Computed values

| compound | space group | system | functional | remark | formation energy from the elements [eV/atom] | measured |
|---|---|---|---|---|---|---|
| Nb<sub>3</sub>VAu<sub>2</sub> | C2/m, No. 12 | - | RPA@r2SCAN | - | -0.10 | - |
| TaPt<sub>2</sub>Ni | Pmmn, No. 59 | - | DFT-r2SCAN | - | -0.70 | - |
| Tb<sub>2</sub>O<sub>2</sub>Se | I4/mmm, No. 139 | - | SevenNet-l3i5 (machine-learned potential) | - | -3.08 | - |
| Sr<sub>2</sub>VO<sub>3</sub> | C2/m, No. 12 | - | AM05 | doubtful: it includes the strain energy of another functional's geometry | -2.46 | - |
| SrPt<sub>2</sub>Zn<sub>3</sub> | C2/m, No. 12 | - | OFR2 | doubtful: it includes the strain energy of another functional's geometry | -0.58 | - |
| K<sub>4</sub>NiP<sub>2</sub> | R-3m, No. 166 | - | DFT-PBEsol | not the ground state | -0.23 | - |
| In3AlN2As2 | P3m1 | - | DFT-r2SCAN | - | -0.06 | - |
| Hf<sub>2</sub>Zr<sub>2</sub>RuRh<sub>3</sub> | P1, No. 1 | - | DFT-PBEsol | - | -0.76 | - |
| TaNbPd<sub>4</sub> | Cmmm, No. 65 | - | DFT-r2SCAN | - | -0.43 | - |
| TaNb<sub>3</sub>Co<sub>8</sub>Al<sub>4</sub> | Pm-3m, No. 221 | - | MACE-MPA-0 (machine-learned potential) | - | -0.42 | - |
| Cs<sub>2</sub>PbSi | Cmcm, No. 63 | - | DFT-PBEsol | - | 0.12 | - |
| Nb3MoN2 | P3m1 | - | r2SCAN+rVV10 | - | -0.77 | - |
| CSe<sub>2</sub> | Pnma, No. 62 | - | SevenNet-0+D3(BJ) (machine-learned potential) | doubtful: it relaxed to a cell whose proportions differ from the given one's by over 8% | 0.71 | - |
| AlGaSSe<sub>2</sub> | Cm, No. 8 | Cm order with 57% unlike pairs | DFT-r2SCAN | - | -0.91 | - |
| Cu<sub>2</sub>CdSiS<sub>3</sub>Te | Cm, No. 8 | - | PET-MAD-S 1.6 (machine-learned potential) | - | -0.52 | - |
| K<sub>2</sub>HgSnS<sub>4</sub> | C2, No. 5 | - | DFT-r2SCAN | - | -0.89 | - |
| ScPd<sub>2</sub>Sb | Fm-3m, No. 225 | - | MACE-MPA-0 (machine-learned potential) | - | -0.84 | - |
| Cu<sub>2</sub>ZnY<sub>2</sub>S<sub>5</sub> | Cm, No. 8 | - | DFT-PBEsol | - | -1.12 | - |
| TaMoFe<sub>4</sub> | P-3m1, No. 164 | - | GAM | doubtful: it includes the strain energy of another functional's geometry | 0.05 | - |
| C<sub>5</sub>H<sub>4</sub>N<sub>2</sub>S<sub>2</sub> | P2<sub>1</sub>/m, No. 11 | - | MACE-MPA-0+D3(BJ) (machine-learned potential) | - | -0.04 | - |
| ZrI2 | P-3m1 | - | PET-MAD-S 1.6 (machine-learned potential) | doubtful: it includes the strain energy of another functional's geometry | -1.05 | ZrI2 (phase not stated): formation enthalpy = -259.41 kJ/mol (298 K) |
| Sc<sub>2</sub>PBi | P6<sub>3</sub>/mmc, No. 194 | - | DFT-HSE06 | - | -1.26 | - |
| GaSF | Amm2, No. 38 | - | SevenNet-l3i5+D3(BJ) (machine-learned potential) | doubtful: it relaxed to a cell whose proportions differ from the given one's by over 8% | -1.36 | - |
| Mg<sub>2</sub>Cd<sub>3</sub>SeTe<sub>4</sub> | I4mm, No. 107 | - | DFT-PBEsol | - | -0.51 | - |
| Ti<sub>3</sub>Ni<sub>2</sub>Cu<sub>2</sub>Al | Pmm2, No. 25 | - | DFT-PBEsol | - | -0.28 | - |
| HfTaZr | P3m1, No. 156 | - | vdW-DF3-opt2 | doubtful: it includes the strain energy of another functional's geometry | 0.12 | - |
| Cd<sub>2</sub>Mg<sub>5</sub>S<sub>4</sub>Se<sub>3</sub> | R3m, No. 160 | - | PET-MAD-S 1.6+D3(BJ) (machine-learned potential) | - | -1.37 | - |
| TaVMoGa<sub>4</sub> | I-4m2, No. 119 | - | DFT-r2SCAN | - | -0.16 | - |
| Ni3PdPt4Sn4 | Cm | - | DFT (LDA) | doubtful: it includes the strain energy of another functional's geometry | -0.22 | - |
| Ga<sub>4</sub>Al<sub>3</sub>P<sub>2</sub>As<sub>5</sub> | R3m, No. 160 | - | vdW-DF-cx | doubtful: it includes the strain energy of another functional's geometry | -0.41 | - |
| Al5N3As2 | C2 | - | vdW-DF2 | doubtful: it includes the strain energy of another functional's geometry | -1.01 | - |
| InGa3S4 | R3m | - | r2SCAN+D4 | doubtful: it includes the strain energy of another functional's geometry | -0.77 | - |